We ran hybrid DFT (HSE06) on Zn5Al2 (I4/mmm) (at 2.5 GPa) and found that its electronic DOS in a window of about ±0.2 eV centered on the Fermi energy is 0.224 states/eV per atom.